r2SCAN+rVV10 gives Li on the Mg site (site 1 of 2) in Mg2PbMnO6 (No. 146) (on 1 of 8 sublattice sites) a net spin moment of the cell of 11 μB and a largest spin moment on one atom of 2.638 μB. GGA-PBEsol gives Mg3Y3ZnSi2 (No. 189) a volume of 21.0 Å³/atom. r2SCAN meta-GGA gives La3Ir3Ga2 (No. 11) a lattice constant a of 4.152 Å, a lattice constant b of 14.31 Å and a lattice constant c of 6.344 Å. PET-OMat-S (machine-learned potential) gives the (010) surface of Y2ScZr3N6 (C2/m) (14.7 Å film) a surface energy of 1.98 J/m2. HSEsol predicts that the (010) surface of CsAsH (C2/m) (14.1 Å film) has an ionization energy of 2.87 eV. SevenNet-0 (machine-learned potential) gives a neutral S monovacancy (site 2 of 3) in Pb3Cd2S5 (No. 12) (30 atoms per supercell, pure elements as reference) a formation energy of 1.24 eV. MACE-MPA-0 (machine-learned potential) predicts that BaSrIn (No. 216) has a formation energy of -0.22 eV/atom. GFN1-xTB (tight binding) predicts that 1T-NbS2 (P-3m1) has a density of states within about 0.4 eV of the Fermi level of 0.930 states/eV per atom. GGA-PBEsol predicts that Bi on the Te site in Ag3VTe4 (No. 215) (Bi doping level: 12.5%) has a calculated widest gap near the Fermi level of 0.270 eV and a calculated gap between filled and empty levels of 0.000 eV. r2SCAN+D3(BJ)-ATM gives a (110) slab of barium bismuth oxyborate (BaBiBO4) (No. 12) (9.5 Å thick) an electron affinity of 2.57 eV. HSE06 hybrid DFT gives the KNaCu2Te2 (11-20) surface (No. 164) (8.8 Å thick) a calculated band gap of 2.42 eV. WC predicts that the Pb3S2Se (100) surface (No. 11) (14.6 Å thick) (remark: doubtful: it includes the strain energy of another functional's geometry) has a surface energy of 0.58 J/m2.